First-principles data

Compound & Symmetry & Case & Method & Remark & Result \\
\hline
In$_7$P$_3$AsSb$_3$ & Cm & Si dopant on a P site (Si$_{\mathrm{P}}$) (site 2 of 3), on 1 of 9 sublattice sites & DFT-HSE06 & - & theoretical electronic gap between occupied and empty levels 0.000 eV \\
Cd$_4$HgS$_4$Se & Imm2 & (100) facet, 8.3 Å thick & DFT-PBEsol & - & EA 4.5 eV \\
quaternary Heusler CrFeCoGe & F$\bar{4}$3m & - & DFT-r2SCAN & - & density of states within about 0.2 eV of the Fermi energy 0.529 states/eV per atom; mean Fermi velocity ⟨v$_F$⟩ 1.813 10⁵ m/s; electron spin polarization in an energy window around E$_F$ 95.13 %; largest local magnetic moment (spin contribution) 2.098 Bohr magnetons \\
Mg$_2$GaGe & P2$_1$/m & (010) facet, 4.0 Å thick & DFT-HSE06 & doubtful: it includes the strain energy of another functional's geometry & γ$_{surf}$ 0.7 J/m2 \\
SrCa2Au & P4mm & (110) surface, 10.6 Å film & DFT-HSE06 & doubtful: it includes the strain energy of another functional's geometry & γ$_{surf}$ 0.5 J/m2 \\
BaPdAs & - & (11-20) film, about 9 Å thick, with Pt for the outermost Pd & DFT-r2SCAN & - & density of states within about 0.2 eV of the Fermi energy 0.796 states/eV per atom \\
HfZr$_2$ & P6/mmm & (10$\bar{1}$0) facet, 12.9 Å thick & HISS & - & density of states within about 0.2 eV of the Fermi energy 0.653 states/eV per atom \\
La$_2$Pd$_6$Al & P$\bar{3}$m1 & (10$\bar{1}$0) facet, 5.0 Å thick & SevenNet-l3i5 (machine-learned potential) & - & γ$_{surf}$ 0.9 J/m2 \\
BaSrSi & Pnma & (100) facet, 16.8 Å thick & DFT-HSE06 & - & ⟨d$_{NN}$⟩ 3.268 Å; distance between the top and bottom atomic planes of the slab 16.17 Å; shortest nearest-neighbor distance 3.125 Å \\
Cd$_4$Zn$_4$S$_5$Te$_3$ & P3m1 & Br dopant on a S site (Br$_{\mathrm{S}}$) (site 5 of 5), on 1 of 15 sublattice sites & DFT-r2SCAN & - & a 4.213 Å; unit cell dimension c 27.38 Å; mean distance between the dopant and its 4 nearest neighbours 2.895 Å; relative change in mean atomic volume 2.019 % \\
Fe$_5$B$_2$ & Cmmm & (100) facet, 5.8 Å thick & AM05 & - & workfunction 4.1 eV \\
MgZn$_6$O$_7$ & I$\bar{4}$m2 & Fe dopant on a Zn site (Fe$_{\mathrm{Zn}}$) (site 3 of 3), dopant: Fe, 8.33% & DFT-r2SCAN & - & a 3.233 Å; unit cell dimension c 31.73 Å; mean distance between the dopant and its 4 nearest neighbours 1.979 Å; relative change in mean atomic volume 0.435 % \\
In$_2$Al$_3$P$_3$Sb$_2$ & R3m & Cd dopant on an In site (Cd$_{\mathrm{In}}$) (next to 1 P and 3 Sb), on 1 of 8 sublattice sites & AM05 & doubtful: it includes the strain energy of another functional's geometry & substitution energy E$_{sub}$ -0.1 eV \\
In4AlP3Sb2 & I-4m2 & (100) surface, 8.6 Å film & DFT-HSE06 & - & theoretical min. direct gap 1.437 eV \\
Sc2Te3 & Fddd & (001) surface, 6.1 Å film & DFT (LDA) & - & theoretical E$_{gap}$ 0.6 eV \\
Ag2InSe2S & Cc & (010) surface, 6.2 Å film & DFT (LDA) & - & density of states within about 0.2 eV of the Fermi energy 0.797 states/eV per atom \\
Ca3Mg4 & P63/m & (10-10) surface, 8.1 Å film & DFT-r2SCAN & - & workfunction 2.8 eV \\
PtTl₂Cl₅Br & I4mm & - & MACE-MPA-0 (machine-learned potential) & - & incompressibility 8 GPa \\
Pd$_9$SnPb$_2$ & P$\bar{3}$m1 & - & DFT-PBEsol & - & formation energy per atom -0.4 eV atom⁻¹ \\
Na$_2$In$_2$SiS$_6$ & Cc & neutral antisite In on the Na sublattice (In$_{\mathrm{Na}}$) (5-fold site), 44-atom cell, chemical potentials of the pure elements & r2SCAN+D3(BJ) & doubtful: it includes the strain energy of another functional's geometry & defect formation enthalpy ΔH$_f$ 2.2 eV \\
CdHgZnS$_3$ & P2$_1$ & - & DFT-PBEsol & - & isotropic aggregate V$_S$ 1.925 km/s; Debye temperature from elastic constants 227.1 K \\
Y$_3$RhPd$_2$In$_2$Sn & Cm & neutral antisite Rh on the Pd sublattice (Rh$_{\mathrm{Pd}}$), supercell size: 27 atoms & DFT-HSE06 & - & density of states within about 0.4 eV of the Fermi energy 0.524 states/eV per atom \\
tetragonal CsAgCl$_2$ & - & - & DFT (LDA) & - & formation energy per atom -1.5 eV atom⁻¹ \\
Hf3PTe3 & P21/m & I substituting for Te (4-fold site), 1 in 12 & DFT-r2SCAN & - & substitution energy E$_{sub}$ 0.3 eV \\